Ti3Al in Pm-3n, Hg substituting for Al, 1 in 8
functional: DFT-HSE06
remark: doubtful: it includes the strain energy of another functional's geometry
substitution energy E_sub: 0.21 eV

MnFe3PtNi3 in P4mm, (110) surface, 9.2 Å film
functional: DFT-PBEsol
calculated band gap Eg: 0.00 eV

Ga3Pd2Ca3Ge in P-62m, no. 189
functional: DFT-r2SCAN
formation enthalpy: -0.63 eV atom⁻¹

GaSb in I-4m2
functional: DFT-r2SCAN
volume per atom: 23.4 Å³/atom

Cu2AuPd2 in C2/m, no. 12
functional: DFT-r2SCAN
volume per atom: 14.1 Å³/atom

Al3Ga5AsSb7 in Pmm2, no. 25, Va_Ga^× (site 2 of 3), supercell size: 32 atoms, reference: pure elements
functional: DFT-r2SCAN
remark: doubtful
energy of formation: 2.30 eV

Pt2MoGe3 in Pmc2_1, no. 26, Va_Pt^× (10-fold site), 24 atoms per supercell
functional: DFT-r2SCAN
mean outward relaxation of the nearest neighbours around the defect: -0.052 Å
maximum host-atom displacement: 0.143 Å

rocksalt ErS
functional: DFT-PBEsol
remark: not the ground state
⟨vF⟩: 0.580 10⁵ m/s
spin polarization near the Fermi level: -94.68 %
maximum spin magnetic moment on a single atom: 2.342 Bohr magnetons

Mo2WSn2S10 in P1, no. 1, S_Mo^×, supercell size: 30 atoms, reference: pure elements
functional: r2SCAN+rVV10
energy of formation: 5.05 eV

CuBa in R-3m, no. 166, O_i^×, 28 atoms per supercell
functional: DFT-r2SCAN
maximum host-atom displacement: 0.389 Å

ZnCuIrSr in R3m, no. 160, (11-20)-oriented surface, slab thickness = 4.3 Å
functional: r2SCAN+SOC
work function φ: 3.71 eV

CdLi2Ge in Fm-3m, no. 225, (110)-oriented surface, slab thickness = 9.0 Å
functional: DFT-PBEsol
DOS within ~0.2 eV of EF: 0.253 states/eV per atom

Cu2NiLa in P-1, no. 2, (001)-oriented surface, slab thickness = 6.0 Å
functional: DFT-r2SCAN
DOS within ~0.2 eV of EF: 0.791 states/eV per atom

Rb2AsOF5 in I4mm, no. 107, (100)-oriented surface, slab thickness = 5.9 Å
functional: DFT-r2SCAN
ionization potential (IP): 6.46 eV

ordered Hf0.5Ti0.5Te3 in P1, no. 1
functional: PET-OMat-S (machine-learned potential)
remark: doubtful: it includes the strain energy of another functional's geometry
formation enthalpy: -0.56 eV atom⁻¹

Cu4Co, (0001)-oriented film, parent-cubic {111} orientation, thickness of about 10 Å, with replacement of the outermost copper by ruthenium
functional: DFT-r2SCAN
total magnetic moment per atom: 0.65 μB per atom